{"formula": "m-ZrO₂", "case": "zirconium-site germanium adjacent to zirconium-site yttrium, charge 0, spin 1/2, about C1 symmetry, nucleus: Zr with 7 O at 2.07 to 2.21 Å, 2.18 Å from the atom with the most spin", "xc": "HSE", "remark": "a lower, rearranged state exists; the isotropic part is numerically unsure by about 3 MHz; the isotropic part lacks core polarization", "⁹¹Zr hyperfine interaction tensor eigenvalue closest to zero [MHz]": 5.45, "⁹¹Zr principal hyperfine coupling constant of intermediate magnitude [MHz]": 5.98, "largest-magnitude principal value of the ⁹¹Zr hyperfine tensor [MHz]": 6.69}